Within r²SCAN molecular dynamics, the recoil ejection of Hf from the surface of clean m-HfO2(-111) (kick 50° from the outward normal at a random open azimuth to the Hf atom, which has 6 Hf-O bonds to the surface and lies 0.91 Å below the highest atom, 1.31 nm² cell at 0 K) (remark: not checked against measurements) is found to have an estimated kinetic energy of outward center-of-mass motion of escaped HfO2 for a recoil of 37.87 eV of 2.78 eV, an estimated kinetic energy of outward center-of-mass motion of escaped HfO2 for a recoil of 41.9 eV of 4.96 eV and an estimated kinetic energy of outward center-of-mass motion of escaped HfO2 for a recoil of 54.09 eV of 11.41 eV.